| Crystal | Symmetry | Case | Functional | Remark | Result |
|---|---|---|---|---|---|
| adsorbate-free Si(100) with buckled Si-Si dimers in a p(2×2) arrangement | - | N atom (in C4H10N; bonded to 2 C, and to Si of the surface) of reacted SiH2(NEt2)2 (split into C4H12NSi (on Si) and C4H10N (on Si)), at a coverage of 0.42/nm² | PBEsol ΔSCF on r²SCAN+rVV10 geometries | not checked against measurements; other products may be lower | ΔBE(N 1s) relative to N bonded to 2 C and Si in vapor-phase SiH2(NEt2)2 -0.74 eV |
| bare wurtzite ZnO(10-10) | - | C atom (in C9H21O3Ti; bonded to 3 H and C; C-C 1.52 Å; one of 2 alike) of the adsorbed product of the step Ti(OiPr)4 → Ti(OiPr)3* + OiPr*, coverage 0.75 per nm² | r²SCAN+rVV10 | the product may have lower forms | C-H bond distance 1.09 Å; height above the topmost non-hydrogen atom of the adsorbate-free surface 4.2 Å |
| clean (100) facet of TiN | - | ordered monolayer of the amine C10H6F17N (R-NH2 → RNH2*, R = 1H,1H,2H,2H-perfluorodecyl) | BEEF-vdW on rev-vdW-DF2 geometries | not checked against measurements; a small difference, which magnifies errors | energy change per molecule added on taking the packing density from 2.80 to 3.20 per nm² (negative if energy is released) -1.7 eV; energy change per molecule added on taking the packing density from 3.20 to 3.74 per nm² (negative if energy is released) -1.1 eV |
| reaction SiH3N(CH3)2* → N(CH3)2* + SiH3* on Si-terminated CoSi2(111) precovered with 2.7 Me-amd per nm² | - | 1.49 nm² cell, Me-amd: N,N'-dimethylacetamidinate | RPBE//rev-vdW-DF2 | the layer has a lower arrangement that the search missed; the layer rearranges into a higher form than its reference, and a lower one may exist; only an estimate, as no saddle converged; it binds differently on the clean surface; the clean surface's cell may differ in width; the clean surface's value is doubtful | transition-state energy relative to that on the clean surface, both referenced to the gas phase 2.12 eV |
| clean cubic TaN(100) in a distorted geometry | - | N atom (bonded to 2 C and Zr, and to Ta of the surface; N-C 1.47 Å, N-Zr 2.40 Å, N-surface Ta 2.31 Å; one of 2 alike) of intact adsorbed ZrCp(NMe2)3, at a coverage of 0.65/nm² | r²SCAN ΔSCF on r²SCAN+rVV10 geometries | its lab check passed, but had no case like this; the thin slab distorts; the surface is metastable, as it has a lower form; the slab is probably too thin, so it may be 0.4 eV off | binding energy of the N 1s photoemission line (zero at the Fermi level, calibrated using one measured line) 399.10 eV; ΔEB(N 1s) relative to the substrate line 0.68 eV; initial-state contribution to the N 1s core-level shift relative to the substrate peak -0.40 eV; final-state contribution to the N 1s core-level shift relative to the substrate peak 1.08 eV |
| NiSi2 | Fm-3m | Ru migration by the vacancy mechanism, on Ni's site, paired with a vacancy of Ni, rich limits set by the pure elements or spontaneous vacancies, ignoring other compounds | optB86b-vdW on r²SCAN geometries | the same calculation in r2SCAN missed its lab check; an upper bound; diffusion in real samples may be far faster | Ea for diffusion, equilibrium cv, Ni-rich 5.86 eV; Ea for diffusion, equilibrium cv, Si-rich 4.88 eV |
| wurtzite ZnO with Li on 4.17% of the cation sites and B on 4.17% of the cation sites | - | stress-free, one quasi-random Zn44Li2B2O48 cell, uniform polarization reversal through the layered hexagonal structure | r2SCAN | the same calculation in r2SCAN+rVV10 missed its lab check; real films switch at far lower fields | homogeneous-switching coercive field from the path's steepest slope, forward 22.0 MV/cm; Ec,int from the path's maximum slope, backward direction 21.0 MV/cm |
| system of one C atom and a single unsupported 1H-MoS2 sheet without defects | - | - | rev-vdW-DF2 on r²SCAN+rVV10 geometries | r2SCAN+rVV10 missed the one such barrier measured; bonds of the sheet break open; only between two bound sites, not for getting free; a lower state that displaces an atom of the sheet isn't counted; partly strain, at r2SCAN+rVV10's lattice constant | through-sheet barrier measured from the most strongly bound site 1.32 eV |
| niobium | Im-3m, No. 229 | Hf on Nb's site at the 1/2⟨111⟩ screw dislocation, Burgers vector b = 1/2⟨111⟩, ξ = ⟨111⟩, linear defect density of 1 per 8.5 Å | RPBE on PBEsol geometries | the same calculation in r2SCAN missed its lab check in other metals | defect–dislocation binding energy, positive for attraction 0.15 eV |
| V at the Rh(111)/α-Al2O3(0001) coincidence interface with Al-terminated α-Al2O3 | - | 0.75 nm² of interface per solute atom, surface cell ratio 3:1, relative rotation 30°, residual Al2O3 strain -2.2% / -2.2% | r2SCAN | not checked against measurements; an idealized interface, with no sites tried inside the Al2O3; the cell's two interfaces act on each other across the thin layer; the host has moments that may be an artifact | free-surface segregation energy of a solute from a substitutional site in bulk Rh to the Rh fracture surface (negative if bound) -0.42 eV |
| β-Si3N4(0001) with 6.0 OH and 6.0 NH per nm² | - | etch step (*N)2(*NH)SiF + HF(g) → (*N)(*NH)SiF2 + *NH (HF breaking the Si-N back bond (to *N)), 1.50 nm² cell | HSE06-D3(BJ)//r²SCAN+rVV10 with a CCSD(T) cluster correction | not checked against measurements; the surface is metastable, as it has a lower form | energy change on adsorption of the intact reactant (negative if bound) -0.51 eV |
| an As dangling bond (backed by two Ga) with added SH near the interface of Al2O3 on As-terminated GaAs(001) | - | 0.7 Å into the GaAs from interface 1, the upper As-terminated (001) face of GaAs against Al2O3 | HISS | one site in one model; one charge is only metastable; a lower structure may be missing; the passivant doesn't stay bonded at the defect; the defect moves or rebonds away from this site; the same calculation in HSE06 missed its lab check | +1/0 trap level above the GaAs valence band edge -0.51 eV |
| B-niobium(V) oxide | - | Pt(Nb) | DD-RSH-CAM | - | zero-phonon energy for electron capture at a centre of charge 0 2.57 eV; relaxation energy for electron capture in charge state 0 1.52 eV; mean phonon energy ħω for electron capture at q = 0 47 meV; lower limit on the Huang–Rhys factor for electron capture by a center of charge 0 32.4; classical activation energy for non-radiative electron capture by a centre of charge 0 0.18 eV; PL band maximum ħω_max for radiative capture of a CBM electron in charge state 0 1.05 eV |
| monoclinic zirconium dioxide | - | Hf(Zr)–Mg(Zr), charge -1, spin 1/2, about C1 symmetry, nucleus: Zr with 7 O at 2.03 to 2.25 Å, 2.2 Å from the atom with the most spin | HSE06 | this charge is never the stable one | CQ(⁹¹Zr) 16.8 MHz; electric field gradient asymmetry parameter 0.68; local spin population from Voronoi analysis -0.012 electrons; s-projected spin magnetization within the atom's PAW sphere -0.003 electrons; net p-electron spin within the atom's projector augmented-wave sphere -0.001 electrons; d-orbital spin population in the atom's PAW sphere -0.010 electrons |
| Si-Si bond cleavage in SiF3-SiH2OH (a cluster model of silicon) by HF in aqueous solution | - | 1 M etchant, 3 more waters treated explicitly, associative channel | ωB97M-V/C-PCM//B3LYP-D4 | this method missed its lab check; the change with temperature is unreliable | log10 of the reaction rate per bond in 1/s from the Eyring equation at 80 °C with 1 M etchant -2.3 |
| reaction Mo(PF3)6(g) + 4 SiH3Cl(g) → MoSi2(s) + 6 PF3(g) + 2 SiCl2(g) + 6 H2(g), per Mo(PF3)6 consumed | - | - | RPBE//rev-vdW-DF2 | this method missed its lab check, putting depositions too far uphill | reaction free energy at 200 °C with each gas at 1 bar -3.83 eV; reaction free energy at 300 °C with each gas at 1 bar -5.11 eV; reaction free energy at 400 °C with each gas at 1 bar -6.38 eV |
| perovskite SrTiO3 with 4 Ca for Sr in 8 formula units | - | one quasi-random cell, (111) film at -2% biaxial strain, space group P1 | r²SCAN+rVV10 | not checked against measurements | average bond length at the Sr sites 2.639 Å; shortest Sr bond length 2.462 Å; Sr-site ECoN 10.1; maximum deviation of strontium from its ideal crystallographic position 0.11 Å; average bond length at the Ca sites 2.517 Å; shortest Ca bond length 2.344 Å |
| 180° DW on (010) in o-Hf0.250Zr0.750O2 (Pca21) | - | tetragonal component switched, polar layers matched across the boundary, locally orthorhombic Pbca, one sample of random alloy disorder on 168 sites | r²SCAN+rVV10 | not checked against measurements | mean energy barrier for flat domain-wall motion by one step, with O remaining inside its cation tetrahedron 561 mJ/m² |
| aqueous-phase scission of the Si–Si bond in SiH3-SiH3 (a molecular model of silicon) by HF | - | 1 M etchant, no further explicit water, direct path not via an adduct | PBE0-D3(BJ)/SMD//B3LYP-D4 | this method missed its lab check | free energy of activation ΔG_act (25 °C, max. rise from reactants or any prior minimum) 184.6 kJ/mol; log10 of the reaction rate per bond in 1/s from the Eyring equation at 25 °C with 1 M etchant -19.5 |
| W_ad on free-standing 1L 2H-WSe2 at ε_biax = −2% | - | - | dielectric-dependent range-separated hybrid r²SCAN | the same atoms are lower as another defect; a charge is only barely stable; such values missed their lab check | acceptor ionization energy (0/-1) 2.55 eV; trap depth Ec − Et (0/-1) 0.12 eV; absolute (0/-1) transition level (vacuum level = 0) -3.15 eV |
| aqueous cleavage of the Si-O bond of Si(OH)3-OAs(OH)2 (a cluster model of arsenic-doped oxide) by HF with H3PO4 | - | extra explicit H2O: 3, etchant: 1 mol/L, preassociated, mechanism: associative | ωB97M-V/C-PCM//B3LYP-D4 | this method missed its lab check; the change with temperature is unreliable | log₁₀(k_TST/s⁻¹) per bond (80 °C, [preassociated etchant] = 1 M) 3.0; log₁₀(k_TST/s⁻¹) per bond (160 °C, [preassociated etchant] = 1 M) 2.6 |
| tantalum disilicide | P6222, No. 180 | Sc(Ta), chemical-potential range limited by precipitation of the pure elements or by vacancies forming spontaneously, without other compounds as competing phases | optB86b-vdW on r²SCAN geometries | not checked against measurements | solution energy of Sc under Ta-rich conditions, relative to bulk Sc -0.03 eV; solution energy of Sc under Si-rich conditions, relative to bulk Sc -1.39 eV |
| an extra V atom in amorphous Ta2N | - | relaxed from the largest voids, mean over sites | r2SCAN | a learned potential made the glass | Bader charge of V at rest 0.76 e; V_Bader(V) at the energy minimum 10.8 Å³; μ(V) at the equilibrium site 0.1 μ_B; shortest V–X distance (X = any atom), relaxed geometry 2.00 Å |
| gas-phase abstraction SiH(N(CH3)2)3 + CH3 → SiH(N(CH2)(CH3))(N(CH3)2)2 + CH4 | - | - | PBE0-D3(BJ)//ωB97X-D3(BJ) | - | ΔHr(T = 298 K) -60.2 kJ/mol |